First-principles data

MoO(CH2CHCH2)* on O-precovered Mo(110), 10.7 O nm⁻² (supercell area of 1.12 nm²) was studied in rev-vdW-DF2 (remark: the layer rearranges into a higher form than its reference, and a lower one may exist; the layer has a lower arrangement that the search missed), where its shortest bond from adsorbate Mo to surface Mo equals 2.46 angstrom, its shortest O–Mo bond length between adsorbate and surface equals 2.10 angstrom, its length of the longest Mo-C bond within the adsorbed species equals 2.33 angstrom, its longest C-C bond length in the adsorbate equals 1.42 angstrom and its Mo-O bond length of the adsorbed species equals 1.94 angstrom.
Within rev-vdW-DF2, Mo((CH3)3CNH2)(NH) adsorbed on Mo/N-terminated β-Mo2N(001) is found to have a shortest bond from adsorbate Mo to surface Mo of 2.40 angstrom, a shortest N–Mo bond length between adsorbate and surface of 2.16 angstrom, a d(C–C) in the adsorbate of 1.53 angstrom, a length of the longest Mo-N bond within the adsorbed species of 2.22 angstrom and a C-N bond length of the adsorbed species of 1.51 angstrom.